{"compound": "Mg at the Σ3 (112)[1-10] symmetric tilt grain boundary in fcc Al", "system": "substituting on the most compressed Al site, one solute atom per 0.78 nm²", "method": "r²SCAN", "remark": "this method missed its lab check", "E_seg relative to a substitutional site in bulk Al (negative if bound) [eV]": 0.00}